Computed values

GaN(0001) with three OH and one H$_2$O per four surface Ga atoms, reaction Ru(tmm)(CO)3 → Ru(tmm)(CO)2* + CO (Ru(tmm)(CO)3 = tricarbonyl(trimethylenemethane)ruthenium), 1.05 nm² supercell by r2SCAN+rVV10 (remark: the polar slab has an unscreened field; the slab has a lower form) -> Ru-O distance of the bond formed in the reaction, in the product geometry 2.32 angstrom